DFT results

bare α-quartz SiO2(0001) surface, its dangling bonds closed by Si–O–Si bridges, with HF added (0.7 per nm²), recoil ejection of SiF from the surface, SiF recoiling as a unit along the outward normal, bound to the surface by 3 Si–O bonds, its Si initially 1.52 Å below the uppermost atom, 1.44 nm² supercell at 0 K; r2SCAN molecular dynamics (remark: not checked against measurements); estimated outward translational kinetic energy of emitted SiF far from the surface, given a recoil of 23.94 eV: 2.41 eV